Within vdW-DF2, H2 on bare θ-TaN(0001) with an Ta outermost layer (coverage 1.12 per nm², reacted: split into 2 × H (on Ta), 1 H-H bond opened) (remark: the surface is metastable, as it has a lower form) is found to have a shortest adsorbate–surface H–Ta distance of 2.03 Å.

adsorbed H atom on the bare (100) surface of TaC (areal density of adsorbates: 0.78 nm⁻²) was studied in rev-vdW-DF2, where its shortest adsorbate–surface H–Ta distance equals 1.82 Å.